Simulation summary

Be3Ni (100) surface (I4/mmm), d_slab = 7.8 Å | PBE (remark: doubtful: it includes the strain energy of another functional's geometry) | γ_surf 2.33 J m⁻²
Ga2AlAs3 (Imm2), (100) surface, 8.1 Å film | PBEsol | γ_surf 0.72 J m⁻²